Simulation summary

| Formula | Symmetry | System | Functional | Remark | Result |
|---|---|---|---|---|---|
| HgCdS2 | P4/mmm | 1 + 1 superlattice | r2SCAN | - | near-Fermi-level density of states (DOS, window half-width ≈ 0.4 eV) 0.219 states/eV per atom |
| La2MgPb | Fm-3m | - | PBEsol | doubtful: the average over energy may be far from the value at the Fermi level itself, and can even change the other way | near-Fermi-level density of states (DOS, window half-width ≈ 0.4 eV) 0.902 states/eV per atom |
| AuMgB4 | P6/mmm | 2 + 2 superlattice | TPSS | - | near-Fermi-level density of states (DOS, window half-width ≈ 0.4 eV) 0.266 states/eV per atom |
| rock-salt VC | - | - | rMS-RPBEl | - | near-Fermi-level density of states (DOS, window half-width ≈ 0.4 eV) 0.549 states/eV per atom |
| Zn2VSe2S2 | C2 | 1 + 1 superlattice | WC | - | near-Fermi-level density of states (DOS, window half-width ≈ 0.4 eV) 0.314 states/eV per atom; spin polarisation near the Fermi level 93.64 %; max. atomic spin moment ms 0.963 Bohr magnetons |
| PtIrSi2 | P2_1/c | 2 + 2 superlattice | PBEsol | - | near-Fermi-level density of states (DOS, window half-width ≈ 0.4 eV) 0.178 states/eV per atom |
| AlNiCoZrY | Pmm2 | 2 + 2 superlattice | PBEsol | - | near-Fermi-level density of states (DOS, window half-width ≈ 0.4 eV) 0.944 states/eV per atom |
| CoRhWMo | Pmmm | 1 + 1 superlattice | PBEsol | - | near-Fermi-level density of states (DOS, window half-width ≈ 0.4 eV) 0.754 states/eV per atom |